DFT results

Formula & Symmetry & Theory & Result \\
\hline
tetragonal Sr2TiPbO6 & P4/mmm, #123 & SevenNet-0 (machine-learned potential) & GH 74.96 GPa; Hill Young's modulus EH 188.7 GPa; single-crystal elastic constant C11 249.0 GPa; single-crystal elastic constant C12 67.98 GPa; single-crystal elastic constant C13 70.29 GPa; single-crystal elastic constant C33 257.1 GPa \\
cubic LiNiGa2 & Fm-3m, #225 & DFT-PBEsol & heat of formation -0.42 eV/atom \\